Relaxed structures from a DFT study of C on As's site at the As core of the 30° Shockley partial in AlAs (F-43m)

They can include metastable forms and reference structures, such as a clean host or a free molecule. Learned potentials proposed many of the starting structures, and made any amorphous part.

The defect in the dipole's cell (Al288As287C, charge +1), relaxed in r2SCAN:
576
Lattice="21.4726 -19.6914 0.9582 20.3661 19.6914 -0.876 0 0 16.0645" pbc="T T T"
As 12.516 9.408 -0.373
Al 14.851 10.218 -0.258
Al 28.781 10.27 -0.314
As 17.195 6.096 -0.202
As 24.185 6.136 -0.169
Al 19.516 6.926 -0.169
Al 26.49 6.967 -0.222
As 19.506 9.391 -0.188
As 26.476 9.421 -0.232
Al 21.826 10.215 -0.182
As 14.878 12.69 -0.24
As 21.837 12.676 -0.151
Al 17.213 13.503 -0.164
Al 24.153 13.498 -0.18
As 21.936 2.853 -0.083
Al 17.228 3.622 -0.132
Al 24.238 3.68 -0.105
As 17.278 15.969 -0.083
As 24.183 15.957 -0.107
Al 19.617 16.804 -0.055
Al 22.047 0.398 0.042
C 12.965 -0.453 0.136
Al 14.817 0.252 0.053
Al 26.903 -2.878 0.241
Al 13.013 -2.466 0.251
As 29.342 -6.969 0.391
As 31.688 -3.612 0.388
Al 10.779 -6.221 0.459
Al 31.669 -6.112 0.483
As 10.878 -3.808 0.462
As 8.435 -6.978 0.589
Al 6.122 -2.901 0.705
Al 34.047 -2.86 0.804
As 6.193 -0.43 0.841
Al 3.949 0.437 0.949
As 41.271 -0.421 1.045
Al 38.975 0.42 1.098
As 34.249 -0.394 1.166
As 4.253 2.882 1.199
Al 6.621 3.672 1.265
As 6.664 6.135 1.374
Al 34.576 3.785 1.461
As 34.592 6.222 1.502
As 11.468 2.718 1.637
Al 9.017 6.905 1.556
Al 11.35 10.243 1.613
Al 11.987 0.244 1.729
As 32.259 3.046 1.664
As 13.705 6.122 1.71
Al 29.948 7.026 1.658
As 29.944 9.466 1.674
As 9.67 -0.612 1.752
Al 13.751 3.655 1.768
Al 27.696 3.703 1.844
As 20.699 6.125 1.846
As 27.659 6.156 1.778
Al 16.032 6.937 1.788
Al 23.013 6.946 1.838
As 16.021 9.404 1.762
As 22.992 9.403 1.822
Al 18.348 10.22 1.816
Al 25.306 10.224 1.783
As 18.367 12.685 1.846
As 25.306 12.677 1.81
As 18.44 2.851 1.895
As 25.409 2.858 1.907
Al 20.754 3.667 1.91
Al 20.692 13.506 1.865
As 20.746 15.969 1.946
Al 23.071 16.802 1.926
As 16.218 -0.413 2.042
As 30.121 -0.427 2.027
Al 18.532 0.397 2.032
Al 25.544 0.404 2.03
As 23.246 -0.425 2.052
Al 32.264 0.675 2.104
As 18.765 -16.811 2.188
Al 21.09 -15.983 2.156
As 21.149 -13.524 2.239
As 21.075 -3.691 2.184
As 14.092 -3.621 2.225
Al 16.405 -2.854 2.213
Al 23.388 -2.88 2.192
Al 16.54 -12.665 2.298
Al 23.477 -12.71 2.252
As 16.532 -10.215 2.324
As 23.495 -10.248 2.282
Al 18.849 -9.408 2.281
Al 25.825 -9.441 2.329
As 18.821 -6.955 2.265
As 25.815 -6.975 2.303
Al 14.163 -6.082 2.317
Al 21.137 -6.146 2.252
As 28.103 -3.695 2.287
Al 30.429 -2.869 2.339
Al 28.143 -6.165 2.375
Al 9.588 -3.006 2.37
As 30.501 -10.3 2.474
Al 11.896 -9.42 2.456
As 11.883 -6.977 2.488
As 32.841 -6.961 2.519
Al 7.25 -6.197 2.607
Al 35.185 -6.178 2.718
As 7.272 -3.752 2.663
Al 7.559 0.403 2.726
As 35.243 -3.707 2.796
Al 37.602 -2.895 2.892
As 2.852 -0.424 2.959
Al 0.561 0.42 3.013
As 37.821 -0.434 3.09
Al 35.549 0.413 3.154
As 7.838 2.814 3.262
As 35.685 2.878 3.424
Al 33.437 7.023 3.53
Al 10.229 3.522 3.579
As 10.198 6.026 3.583
As 12.515 9.401 3.644
Al 31.103 3.851 3.682
As 31.106 6.272 3.663
Al 12.515 6.917 3.695
Al 28.78 10.254 3.699
As 14.939 2.844 3.828
As 28.866 2.878 3.846
As 17.209 6.127 3.814
As 24.186 6.134 3.845
Al 19.531 6.943 3.847
Al 26.491 6.967 3.791
As 19.515 9.405 3.827
As 26.472 9.419 3.782
Al 14.848 10.218 3.759
Al 21.835 10.225 3.833
As 14.871 12.691 3.78
Al 24.17 13.511 3.833
As 21.938 2.853 3.928
Al 17.26 3.665 3.886
Al 24.239 3.678 3.908
As 21.85 12.688 3.863
Al 17.207 13.502 3.856
As 17.263 15.967 3.943
As 24.227 15.975 3.905
As 19.76 -0.418 4.039
Al 22.065 0.398 4.042
Al 28.954 0.416 4.024
Al 19.6 16.801 3.965
As 12.74 -0.428 4.09
As 26.681 -0.432 4.072
Al 15.073 0.385 4.063
As 22.231 -16.811 4.159
Al 17.63 -15.972 4.214
Al 24.57 -15.989 4.172
As 17.598 -3.69 4.207
As 24.573 -3.701 4.222
Al 19.9 -2.87 4.18
As 17.675 -13.513 4.29
As 24.634 -13.528 4.263
Al 19.996 -12.695 4.256
Al 26.972 -12.723 4.329
As 20.004 -10.237 4.287
Al 15.372 -9.389 4.336
Al 22.327 -9.426 4.287
As 22.307 -6.967 4.269
As 15.338 -6.935 4.312
Al 24.63 -6.161 4.297
Al 17.656 -6.139 4.273
Al 12.979 -2.863 4.274
Al 26.892 -2.885 4.262
As 26.999 -10.254 4.35
As 13.07 -10.234 4.432
As 29.344 -6.967 4.407
As 31.701 -3.618 4.402
Al 29.337 -9.451 4.457
Al 10.694 -6.126 4.483
Al 31.673 -6.117 4.498
As 10.658 -3.646 4.489
As 8.401 -6.99 4.604
Al 6.19 -2.898 4.713
Al 34.072 -2.885 4.801
As 6.454 -0.434 4.803
Al 4.113 0.408 4.931
As 41.219 -0.424 5.077
Al 38.932 0.424 5.139
Al 32.232 0.675 5.09
As 34.376 -0.435 5.154
As 4.28 2.865 5.206
Al 6.635 3.661 5.267
As 6.673 6.127 5.377
Al 34.588 3.781 5.453
As 34.594 6.219 5.518
As 32.28 3.025 5.647
Al 9.023 6.896 5.557
Al 11.351 10.242 5.628
As 11.408 2.773 5.709
As 13.698 6.109 5.732
Al 29.943 7.024 5.693
As 29.939 9.461 5.697
Al 13.749 3.639 5.809
Al 27.69 3.704 5.842
As 27.654 6.155 5.795
Al 16.029 6.935 5.807
As 16.02 9.402 5.778
As 22.991 9.403 5.838
Al 18.348 10.218 5.832
Al 25.303 10.218 5.8
As 25.296 12.67 5.832
As 18.458 2.858 5.91
As 25.403 2.856 5.924
Al 20.768 3.674 5.926
As 20.705 6.131 5.862
Al 23.018 6.947 5.852
As 18.369 12.683 5.859
Al 20.695 13.506 5.877
Al 23.075 16.807 5.928
As 30.237 -0.388 6.017
Al 18.611 0.404 6.041
As 20.751 15.969 5.953
As 16.319 -0.422 6.054
As 23.228 -0.426 6.078
Al 25.523 0.402 6.065
As 18.755 -16.808 6.21
Al 21.082 -15.98 6.176
As 21.072 -3.69 6.204
Al 16.436 -2.875 6.208
Al 23.385 -2.88 6.211
Al 11.679 0.367 6.217
As 21.145 -13.521 6.257
Al 16.54 -12.662 6.311
Al 23.473 -12.702 6.27
As 16.528 -10.211 6.339
As 23.494 -10.241 6.299
Al 18.848 -9.41 6.3
Al 25.826 -9.436 6.348
As 18.817 -6.957 6.285
As 25.819 -6.969 6.32
Al 14.187 -6.155 6.341
Al 21.134 -6.147 6.27
As 14.139 -3.706 6.274
As 28.117 -3.684 6.3
Al 30.444 -2.841 6.341
Al 11.895 -9.44 6.442
As 11.884 -7.001 6.436
Al 28.15 -6.158 6.392
As 30.505 -10.307 6.484
As 32.84 -6.961 6.538
Al 7.24 -6.215 6.636
Al 9.549 -3.013 6.621
Al 35.181 -6.171 6.74
As 7.239 -3.772 6.717
As 35.229 -3.694 6.83
Al 37.587 -2.885 6.916
As 2.878 -0.417 6.908
Al 0.583 0.42 6.986
Al 7.383 0.427 6.954
As 37.749 -0.417 7.132
As 9.559 -0.61 7.246
Al 35.466 0.468 7.224
As 7.792 2.847 7.304
As 35.667 2.912 7.45
Al 33.431 7.025 7.547
Al 10.183 3.582 7.647
As 10.183 6.065 7.615
Al 31.103 3.77 7.682
As 31.119 6.212 7.674
Al 12.514 6.923 7.716
As 12.516 9.405 7.66
Al 28.767 10.242 7.718
As 17.216 6.137 7.831
Al 26.486 6.957 7.81
As 19.514 9.407 7.845
As 26.464 9.408 7.8
Al 14.851 10.219 7.775
As 14.878 12.691 7.793
As 14.967 2.852 7.851
As 21.938 2.853 7.949
As 28.847 2.891 7.857
Al 17.282 3.679 7.901
Al 24.239 3.678 7.927
As 24.181 6.132 7.864
Al 19.537 6.948 7.864
Al 21.833 10.222 7.851
As 21.837 12.681 7.881
Al 17.213 13.504 7.869
Al 24.152 13.499 7.852
As 17.278 15.97 7.95
As 24.177 15.956 7.925
Al 29.022 0.454 7.994
Al 19.616 16.805 7.977
As 19.755 -0.417 8.086
As 26.736 -0.421 8.074
Al 15.235 0.408 8.075
Al 22.058 0.397 8.074
As 22.24 -16.812 8.167
Al 17.623 -15.965 8.236
Al 24.579 -15.99 8.178
As 17.59 -3.688 8.232
As 24.58 -3.694 8.237
Al 19.897 -2.871 8.201
As 12.986 -0.458 8.159
As 17.671 -13.505 8.309
As 24.638 -13.53 8.27
Al 19.995 -12.694 8.274
Al 26.98 -12.733 8.341
As 20.004 -10.236 8.304
Al 22.327 -9.423 8.304
As 22.308 -6.963 8.285
Al 24.632 -6.156 8.312
Al 17.651 -6.142 8.295
Al 13.021 -2.919 8.305
Al 26.901 -2.878 8.273
As 27.001 -10.263 8.364
Al 15.367 -9.407 8.363
As 15.337 -6.957 8.356
As 29.344 -6.975 8.423
As 31.688 -3.614 8.42
As 13.05 -10.221 8.452
Al 29.34 -9.462 8.472
Al 10.749 -6.302 8.492
Al 31.669 -6.114 8.515
As 10.783 -3.896 8.497
As 8.405 -7.013 8.622
Al 6.113 -2.904 8.738
Al 34.047 -2.86 8.837
As 6.161 -0.433 8.879
Al 3.924 0.439 8.982
As 41.271 -0.42 9.077
Al 38.975 0.42 9.13
As 34.249 -0.394 9.198
As 4.249 2.881 9.235
Al 6.618 3.671 9.311
As 6.663 6.133 9.409
Al 34.576 3.785 9.494
As 34.591 6.222 9.537
Al 9.017 6.897 9.602
Al 11.35 10.24 9.647
As 11.452 2.8 9.717
As 32.258 3.045 9.697
As 13.709 6.126 9.748
Al 29.946 7.018 9.692
As 29.94 9.457 9.707
As 9.611 -0.619 9.785
Al 13.772 3.662 9.833
As 27.657 6.152 9.812
Al 16.036 6.945 9.826
As 16.022 9.41 9.796
Al 25.305 10.222 9.817
As 25.302 12.675 9.844
As 18.454 2.858 9.933
As 25.407 2.856 9.941
Al 20.765 3.673 9.946
Al 27.695 3.7 9.878
As 20.704 6.131 9.88
Al 23.017 6.948 9.872
As 22.992 9.404 9.856
Al 18.35 10.223 9.85
As 18.367 12.688 9.879
Al 20.692 13.507 9.899
As 20.745 15.969 9.979
Al 23.069 16.803 9.961
As 16.304 -0.416 10.14
As 23.24 -0.424 10.094
As 30.12 -0.427 10.058
Al 11.803 0.389 10.135
Al 18.601 0.404 10.098
Al 25.54 0.402 10.066
Al 32.263 0.674 10.136
As 18.764 -16.81 10.219
Al 21.089 -15.982 10.188
As 21.075 -3.689 10.221
Al 16.438 -2.87 10.243
Al 23.388 -2.879 10.227
As 21.148 -13.523 10.271
Al 16.538 -12.661 10.334
Al 23.477 -12.709 10.283
As 23.494 -10.247 10.313
Al 18.847 -9.409 10.316
As 18.818 -6.956 10.304
As 25.814 -6.975 10.334
Al 21.135 -6.145 10.287
As 14.14 -3.701 10.335
As 28.102 -3.696 10.318
As 16.527 -10.21 10.367
Al 25.824 -9.44 10.36
Al 14.182 -6.151 10.381
Al 28.143 -6.166 10.406
Al 9.576 -3.017 10.429
Al 30.428 -2.869 10.37
As 30.503 -10.306 10.51
Al 11.895 -9.436 10.493
As 11.882 -6.996 10.525
As 32.841 -6.963 10.552
Al 7.245 -6.205 10.643
As 7.262 -3.757 10.696
Al 35.185 -6.179 10.752
As 35.243 -3.708 10.829
Al 7.515 0.405 10.769
Al 37.602 -2.896 10.925
As 2.847 -0.424 10.999
Al 0.557 0.42 11.049
As 37.822 -0.434 11.123
Al 35.55 0.413 11.186
As 7.842 2.812 11.304
As 35.685 2.878 11.456
As 10.195 6.027 11.643
Al 33.437 7.023 11.567
Al 10.235 3.523 11.701
Al 31.103 3.851 11.716
As 31.106 6.272 11.698
Al 12.513 6.915 11.738
As 12.515 9.4 11.678
Al 28.78 10.253 11.733
As 17.209 6.126 11.848
Al 26.491 6.967 11.825
As 26.471 9.419 11.816
Al 14.848 10.217 11.795
As 14.871 12.691 11.814
As 14.939 2.841 11.881
As 28.866 2.878 11.879
Al 17.26 3.664 11.922
Al 24.239 3.678 11.943
As 24.186 6.134 11.88
Al 19.53 6.943 11.881
As 19.515 9.405 11.861
Al 21.835 10.225 11.867
As 21.85 12.687 11.896
Al 17.207 13.501 11.89
Al 24.169 13.511 11.869
As 24.227 15.974 11.939
As 21.938 2.853 11.967
As 17.264 15.967 11.976
Al 19.6 16.8 11.999
As 19.761 -0.416 12.122
As 26.682 -0.432 12.106
Al 15.082 0.383 12.13
Al 22.066 0.399 12.096
Al 28.954 0.416 12.057
As 22.228 -16.811 12.191
Al 17.629 -15.972 12.246
Al 24.566 -15.988 12.207
Al 19.903 -2.869 12.222
As 17.675 -13.513 12.324
As 24.632 -13.527 12.295
Al 19.996 -12.695 12.289
As 20.004 -10.237 12.321
Al 22.327 -9.426 12.319
As 22.307 -6.967 12.302
Al 24.63 -6.161 12.329
Al 17.655 -6.137 12.315
As 17.601 -3.687 12.253
As 24.573 -3.701 12.256
Al 12.98 -2.868 12.34
Al 26.892 -2.885 12.294
As 12.753 -0.427 12.305
Al 26.97 -12.722 12.365
As 26.998 -10.253 12.382
Al 15.371 -9.386 12.39
As 29.343 -6.966 12.438
As 15.338 -6.931 12.397
As 31.701 -3.617 12.433
As 13.07 -10.234 12.472
Al 29.336 -9.45 12.49
Al 10.693 -6.127 12.517
Al 31.673 -6.117 12.529
As 10.657 -3.647 12.532
As 8.4 -6.991 12.638
Al 6.189 -2.899 12.752
Al 34.072 -2.885 12.833
As 6.452 -0.435 12.853
Al 4.113 0.408 12.971
As 41.219 -0.425 13.113
Al 32.233 0.676 13.122
As 34.376 -0.435 13.186
Al 38.933 0.422 13.172
As 4.278 2.866 13.239
Al 6.634 3.662 13.305
As 6.671 6.13 13.411
Al 34.589 3.781 13.486
As 34.595 6.219 13.553
Al 9.018 6.91 13.602
As 32.281 3.025 13.68
Al 29.945 7.031 13.727
As 29.942 9.47 13.731
Al 11.35 10.246 13.662
As 11.441 2.652 13.791
As 13.695 6.099 13.766
As 27.657 6.159 13.828
Al 16.022 6.925 13.843
As 16.019 9.395 13.812
Al 25.304 10.22 13.834
As 18.446 2.851 13.947
Al 13.721 3.624 13.868
Al 27.691 3.707 13.876
As 20.7 6.125 13.896
Al 23.013 6.945 13.887
As 22.991 9.401 13.872
Al 18.346 10.214 13.866
As 18.369 12.68 13.893
As 25.301 12.671 13.866
Al 20.694 13.504 13.911
As 30.239 -0.387 14.049
As 25.406 2.858 13.958
Al 20.757 3.667 13.962
As 20.753 15.967 13.986
Al 23.077 16.807 13.962
As 23.234 -0.426 14.121
Al 18.546 0.398 14.108
Al 25.528 0.404 14.101
As 18.755 -16.809 14.242
Al 21.081 -15.98 14.209
As 21.073 -3.691 14.243
Al 16.412 -2.853 14.238
Al 23.386 -2.881 14.247
As 16.236 -0.409 14.165
As 21.145 -13.521 14.289
Al 16.541 -12.664 14.347
Al 23.472 -12.702 14.302
As 23.495 -10.242 14.33
Al 18.849 -9.408 14.335
As 18.819 -6.955 14.324
Al 21.136 -6.147 14.305
As 28.118 -3.683 14.332
As 16.532 -10.214 14.382
Al 25.826 -9.435 14.379
As 25.82 -6.969 14.351
Al 28.15 -6.156 14.423
Al 14.166 -6.087 14.409
As 14.103 -3.625 14.379
Al 30.445 -2.841 14.373
As 30.502 -10.296 14.519
Al 11.896 -9.424 14.479
As 11.885 -6.983 14.474
As 32.839 -6.958 14.57
Al 11.909 0.227 14.627
Al 7.245 -6.21 14.672
As 7.247 -3.769 14.75
Al 9.557 -3.002 14.681
Al 35.181 -6.17 14.773
As 35.229 -3.694 14.862
Al 37.587 -2.885 14.949
As 2.883 -0.418 14.948
Al 0.587 0.42 15.022
Al 7.43 0.437 14.985
As 37.749 -0.417 15.165
As 9.602 -0.605 15.305
Al 35.466 0.467 15.256
As 7.811 2.859 15.331
As 35.668 2.91 15.483
As 10.186 6.064 15.642
Al 33.432 7.03 15.579
Al 10.221 3.575 15.669
Al 31.105 3.773 15.714
As 31.12 6.216 15.706
Al 12.512 6.926 15.744
As 14.916 2.76 15.882
As 28.849 2.893 15.889
Al 29.027 0.455 16.026
As 19.742 -0.419 16.119
As 26.743 -0.42 16.107
As 22.239 -16.812 16.199
Al 24.578 -15.99 16.21
Al 19.882 -2.872 16.234
Al 17.625 -15.969 16.268
As 17.675 -13.511 16.341
As 24.637 -13.53 16.303
Al 19.996 -12.695 16.306
As 20.008 -10.237 16.336
Al 22.33 -9.424 16.337
As 22.312 -6.965 16.318
Al 24.635 -6.157 16.345
Al 17.647 -6.126 16.327
As 17.574 -3.676 16.265
As 24.584 -3.695 16.27
Al 26.977 -12.732 16.373
As 27 -10.26 16.396
Al 15.364 -9.393 16.396
As 15.333 -6.94 16.39
As 13.051 -10.214 16.485
Al 29.336 -9.453 16.505
